Computed values

Formula, Symmetry, Method, Electron effective mass m* [m_e]
C7H12O6, P21, r²SCAN+rVV10, 5.10
Pb2(PO4)I, P21/c, r²SCAN, 0.56